Simulation summary

With PET-MAD-S 1.6+D3(BJ) (machine-learned potential), we obtain for trigonal InGeO<sub>3</sub> in P-31m a bulk modulus of 109 GPa. Calculations on trigonal GaSc<sub>4</sub>YN<sub>6</sub> in P-3m1 with GGA-PBEsol yield a bulk modulus of 204 GPa. With GGA-PBEsol, we obtain for trigonal BiHgRbCl<sub>6</sub> in P312 a bulk modulus of 13 GPa. Calculations on orthorhombic ordered KCuSe<sub>0.25</sub>S<sub>0.75</sub> in Imm2 with GGA-PBEsol yield a bulk modulus of 46 GPa. Calculations on tetragonal Ga<sub>2</sub>PdY<sub>3</sub> in P4/mmm with PET-OMat-S (machine-learned potential) yield a bulk modulus of 69 GPa. Calculations on InGa3Al4P8 in R3m with r²SCAN yield a bulk modulus of 86 GPa. Calculations on tetragonal Tl<sub>2</sub>MgSiSe<sub>4</sub> in I-42m with GGA-PBEsol yield a bulk modulus of 31 GPa. With PET-OMAD-S (machine-learned potential), we obtain for rhombohedral AgIn<sub>4</sub>LaS<sub>8</sub> in R3m a bulk modulus of 63 GPa. With GGA-PBEsol, we obtain for monoclinic Au<sub>2</sub>CuPt<sub>6</sub>La<sub>3</sub> in C2/m a bulk modulus of 146 GPa. With PET-OMAD-S (machine-learned potential), we obtain for rhombohedral Cd<sub>5</sub>PbTe<sub>5</sub>S in R3 a bulk modulus of 36 GPa. With PET-MAD-S 1.6 (machine-learned potential), we obtain for ScAuAg in I4mm a bulk modulus of 102 GPa. With GGA-PBEsol, we obtain for rhombohedral InLaSe<sub>2</sub> in R-3m a bulk modulus of 38 GPa. With PET-OMat-S+D3(BJ) (machine-learned potential), we obtain for orthorhombic Ga<sub>3</sub>Sc<sub>4</sub>N<sub>7</sub> in Immm a bulk modulus of 207 GPa. Calculations on trigonal ordered SiSe<sub>1.75</sub>S<sub>0.25</sub> in P3m1 with rVV10 yield a bulk modulus of 40 GPa. With HSE, we obtain for cubic CoTaSi in F-43m a bulk modulus of 227 GPa. Calculations on rhombohedral BiLiKCs in R3m with GGA-PBEsol yield a bulk modulus of 8 GPa. With GGA-PBEsol, we obtain for rhombohedral LuLiSi<sub>2</sub>O<sub>6</sub> in R-3 a bulk modulus of 150 GPa. Calculations on hexagonal Al<sub>6</sub>Ga<sub>2</sub>Mn in P-62m with HSE yield a bulk modulus of 93 GPa. With PET-OMat-S (machine-learned potential), we obtain for tetragonal LiPt<sub>5</sub> in P4/mmm a bulk modulus of 120 GPa. With GGA-PBEsol, we obtain for trigonal InNi<sub>9</sub>Sb<sub>2</sub> in P-3m1 a bulk modulus of 191 GPa. Calculations on hexagonal ScHf<sub>2</sub>N in P6<sub>3</sub>/mmc with PET-OMat-S (machine-learned potential) yield a bulk modulus of 112 GPa. Calculations on orthorhombic Ag<sub>4</sub>TiMg in Cmmm with GGA-PBEsol yield a bulk modulus of 111 GPa. With PET-MAD-S 1.6 (machine-learned potential), we obtain for tetragonal Ca<sub>4</sub>AsSe<sub>2</sub>Cl in I4/mmm a bulk modulus of 44 GPa. Calculations on orthorhombic ordered CdS<sub>0.2</sub>Se<sub>0.6</sub>Te<sub>0.2</sub> in Imm2 with PET-OMat-S (machine-learned potential) yield a bulk modulus of 44 GPa.